Calculated properties

| compound | symmetry | system | method | remark | result |
|---|---|---|---|---|---|
| cubic trimolybdenum silicide (Mo3Si) | #223 | boron hopping between interstitial positions | PBEsol on rescaled r2SCAN geometries | not checked against measurements | migration energy for three-dimensional diffusion excluding zero-point energy 0.34 eV; activation energy for three-dimensional migration including r2SCAN zero-point energy 0.30 eV |
| one B atom on free-standing pristine monolayer 1H-WSe2 | - | - | r2SCAN+rVV10 | r2SCAN+rVV10 missed the one such barrier measured; bonds of the sheet break open; a lower site may be missing; the top is no saddle, but the path's highest minimum; only between two bound sites, not for getting free | through-sheet barrier measured from the most strongly bound site 1.17 eV |
| amorphous InGaO_x (In/Ga = 2/1) | - | O atom (bonded to 2 In and 2 Ga at 1.85 to 2.29 Å), quenched structure 4, no defects | DFT (r2SCAN) | such values missed their lab check; a learned potential made the glass | ¹⁷O QCC (C_Q) -2.44 MHz; asymmetry parameter of the nuclear quadrupole interaction 0.70 |
| V_N carrying 2 extra H atoms near the Si3N4 interface with the polar faces of GaN | - | amorphous Si3N4 on GaN(000-1) (N face), interface no. 2, 1.4 Å from the interface into the Si3N4 | hybrid DFT (HSE06) | one site in one model; the passivant doesn't stay bonded at the defect | net spin polarization N↑ − N↓ in charge state +3 0.00 Bohr magnetons |
| gaseous SnCl2(NMe2)2 | - | name: dichlorobis(dimethylamido)tin | binary-encounter-Bethe (BEB) theory on G0W0 levels//ωB97X-D3(BJ) | not checked against measurements | electron energy at the peak of the ionisation cross section 71 eV |
| m-hafnium dioxide | - | zirconium–vacancy complex (ZrHf–VO), charge -1, spin 1/2, on the O site with 4 Hf at a mean 2.20 Å, about C1 symmetry, nucleus: Hf with 6 O at 2.05 to 2.25 Å, 3.36 Å from the atom with the most spin | hybrid DFT (HSE06) | hardly checked against measurements for such a metal; the orbital term is left out, and may be large; the isotropic part lacks core polarization | ¹⁷⁷Hf A-tensor eigenvalue of smallest magnitude 33.6 MHz; intermediate-magnitude principal value of the ¹⁷⁷Hf hyperfine tensor 36.1 MHz; largest-magnitude principal value of the ¹⁷⁷Hf hyperfine tensor 47.3 MHz |
| hexagonal ruthenium metal (Ru) | #194 | random substitution of ruthenium by tungsten, 6.2 defects per 100 lattice sites | DFT (PBEsol) | - | density of states at the Fermi level 0.78 states/(eV atom) |
| SiC | F-43m | in tension along [221], other stresses relaxed | DFT (r2SCAN) | not checked against measurements | critical engineering strain εc at peak tensile stress 17.5 % |
| reaction Hf(NH2)CpCl3* → Hf(NH2)CpCl2* + Cl* on Hf/N-terminated HfN(100) | - | - | harmonic transition-state theory on RPBE//rev-vdW-DF2 | - | log10 kf(200 °C) in s⁻¹ 6.0; log10 kf(300 °C) in s⁻¹ 7.1; log10 kf(400 °C) in s⁻¹ 7.8; log10 of the reverse reaction rate per site in s⁻¹ at unit coverages and 300 °C 3.6 |
| cubic elemental silver (Ag) | #225 | rhodium on a lattice site (RhAg) | DFT (r2SCAN) | - | Bader charge on Rh -0.23 e; Rh magnetic moment 0 Bohr magnetons; shortest Rh-Ag interatomic distance 2.87 Å |
| hexagonal lanthanum(III) oxide | - | fluorine–zirconium complex (FO–ZrLa), defect charge +1, S = 1/2, O position (6 × La, d_avg = 2.73 Å), ~C1 point symmetry | DD-PBE0 on HSE06 geometries | - | total spin-up minus spin-down population of the F atoms 0.00 electrons; total spin-up minus spin-down population of the La atoms 0.26 electrons; total spin-up minus spin-down population of the O atoms 0.42 electrons; total spin-up minus spin-down population of the Zr atoms 0.31 electrons |
| β-gallia | - | strontium-for-gallium substitution (SrGa), gallium site having 6 oxygen neighbours, mean distance 2.00 Å, excess of spin-up over spin-down worth 1 μB at charge 0 and 0 μB at charge -1 | HISS + one-dimensional multiphonon theory with HSE06 coupling | the same atoms are lower as another defect; the host also self-traps holes; from an extrapolated curve; near or past the s-wave limit, so it only shows fast capture; such values missed their lab check badly, and real capture can be far faster | direct multiphonon hole capture cross-section at 300 K, charge state -1 1.1e-13 cm² |
| gas-phase formation of BI3 and HBr from BBrI2 and HI by protonolysis | - | - | ωB97X-D3(BJ) | - | newly formed H–Br bond distance in product 2 1.42 Å; H–Br Mayer bond order in the second product (new bond) 0.99 |
| amorphous InGaO_x (In/Ga = 1/2) | - | O atom (bonded to 1 In and 2 Ga; 2.48 Å from the defect) at an O vacancy holding one H (charge +1; as H on metal; the missing O was bonded to 1 In and 3 Ga; nearest metals Ga at 1.9 Å, Ga at 1.9 Å, Ga at 2.2 Å, In at 2.3 Å and Ga at 3.4 Å) | HSE06 on r2SCAN geometries | such values missed their lab check; a learned potential made the glass | ¹⁷O QCC (C_Q) 5.62 MHz |
| wurtzite zinc(II) oxide | #186 | tantalum-for-zinc substitution (TaZn), most favourable atomic arrangement for each defect charge | DD-r2SCAN | not checked against measurements | algebraically smallest eigenvalue of Pij, the elastic dipole tensor, in the +3 charge state with EF at the valence-band edge (positive if the crystal expands) 13.0 eV; elastic dipole P_mid (intermediate eigenvalue, positive for outward expansion of the crystal), charge +3, EF = VBM 20.9 eV; maximum eigenvalue of the elastic dipole tensor Pij for q = +3 and EF = E_VBM (positive = expansive) 20.9 eV |
| amorphous GaZnO_x (Ga/Zn = 2/1) | - | O atom (bonded to 2 Ga and 1 Zn; 2.59 Å from the defect) at interstitial H (charge -1; as H on metal; nearest metals Ga at 1.5 Å, Ga at 2.6 Å, Ga at 2.8 Å, Ga at 3.1 Å and Zn at 3.1 Å) | HSE06 on r2SCAN geometries | such values missed their lab check; a learned potential made the glass; usually not the lowest form at this charge; includes a lasting rearrangement of the glass | ¹⁷O QCC (C_Q) 6.01 MHz |
| 2H-WS2 (P63/mmc) substitutionally doped with iodine to 7.7×10²⁰ cm⁻³ (2.08% of the sulfur sites) | - | layered crystal in bulk form, neutral dopant superlattice, r2SCAN+rVV10 cell parameters of the undoped host, SOC excluded | TASK on r2SCAN+rVV10 geometries | not checked against measurements; its carriers are neither clearly free nor bound | total magnetic moment per dopant 0.23 Bohr magnetons; magnetic moment of the iodine atom 0.01 Bohr magnetons; moment carried by the atoms neighbouring iodine 0.16 Bohr magnetons |
| Si2CN4 | Aea2 | Mn on Si's site | DD-RSH-CAM | less sure for a partly filled d or f shell; a charge may not be stable; the carriers may be the host's own; this method missed its lab check | (+2/+3) defect level above the top of the valence band 0.23 eV; (+2/+3) defect level below the bottom of the conduction band 7.22 eV |
| TiSi2O6 (amorphous) | - | one Kr atom, guest stationary in the most stable position of one cell, its centre 2.73 Å from the nearest atom of the empty glass, nearest guest–host pair Kr–O at 2.98 Å | r2SCAN+rVV10 | a learned potential made the glass; bonds of the glass change; counted from a lower form of the glass | harmonic vibrational frequency of the guest's highest mode with the glass atoms frozen 130 cm⁻¹; guest harm. vib. freq. (2nd highest, glass fixed) 80 cm⁻¹; 3rd largest harmonic wavenumber of the guest species with the host immobilized 40 cm⁻¹ |
| SiH3N(CH3)2* → SiH2N(CH3)2* + H* step on Si-terminated NbSi2(10-12) at a CH3O precoverage of 3.9 nm⁻² | - | lateral cell area: 1.53 nm² | r2SCAN+rVV10//rev-vdW-DF2 | the same calculation in rev-vdW-DF2 missed its lab check on clean surfaces' barriers; the layer rearranges into a higher form than its reference, and a lower one may exist | transition-state energy relative to the gas-phase reactant -1.14 eV; transition-state destabilization relative to the clean surface, both energies referenced to the gas (positive = less stable) 0.64 eV |
| Y2O3(111) (bixbyite, hydroxylated, 3.1 bridging OH/nm²) | - | band of the bend of OH bonded to three Y (the higher in wavenumber of 2 such; 2 modes per cell) at the reacting site before the step O-H* + MoO2Cl2 → O-MoO2Cl* + HCl, A_cell = 1.9 nm² | r2SCAN+rVV10 | not checked against measurements | IIR per cell (E ⊥ surface) 5.6 km/mol |
| lone V ad-atom on Al(100) | - | - | transition-state theory on RPBE with r2SCAN+rVV10's prefactor | the same calculation in r2SCAN+rVV10 missed its lab check on barriers; the prefactor is assumed, and may be tenfold off | kex per path, adatom ↔ surface atom (T = 25 °C) 2e+09 s⁻¹; kex per path, adatom ↔ surface atom (T = 100 °C) 9.5e+09 s⁻¹; kex per path, adatom ↔ surface atom (T = 250 °C) 5.5e+10 s⁻¹; kex per path, adatom ↔ surface atom (T = 400 °C) 1.5e+11 s⁻¹ |
| gaseous WHF2 | - | name: difluorohydridotungsten | binary-encounter-Bethe (BEB) theory on G0W0 levels//ωB97X-D3(BJ) | not checked against measurements; a ground state's spin is unsure | 70 eV total electron ionisation (EI) cross-section 7.97 Å²; 100 eV total electron ionisation (EI) cross-section 8.06 Å²; 200 eV total electron ionisation (EI) cross-section 6.86 Å²; 500 eV total electron ionisation (EI) cross-section 4.30 Å²; 1000 eV total electron ionisation (EI) cross-section 2.68 Å² |
| pseudomorphic Al0.25Ga0.75N layer on a GaN(0001) substrate | - | N atom (bonded to 1 Al at 1.90 Å and 3 Ga at 1.95 to 2.00 Å; 3.1 Å from the defect's centre; 1.6 Å into the Al0.25Ga0.75N from the interface at the N face (000-1) of GaN) at an N vacancy (charge 0; spin moment 1 μB; 1.6 Å into the Al0.25Ga0.75N from the interface at the N face (000-1) of GaN) in a stack | PBEsol ΔSCF on HSE06 geometries | atoms' shifts narrowly missed their lab check; one small model of the interface; the alloy is an ordered stand-in; the mean of any spin-split line | XPS binding-energy shift of N 1s from the same atom's defect-free value -0.01 eV |